Computed values

r2SCAN+rVV10 predicts that C16H18Br2N2NiO2S4 [P-1] has a nearest-neighbour H–C distance of 1.08 Å, a nearest-neighbour C–O distance of 1.33 Å, a nearest-neighbour N–C distance of 1.34 Å, a d$_{NN}$(C–C) of 1.39 Å, a nearest-neighbour C–S distance of 1.69 Å and a nearest-neighbour C–Br distance of 1.89 Å.